DFT results

rhombohedral Sc2SiSe in R-3m by r²SCAN+D3(BJ)-ATM → mean density of states in a window of roughly ±0.2 eV centred on EF 0.194 states/eV per atom, Fermi-surface average of vF 5.521 10⁵ m/s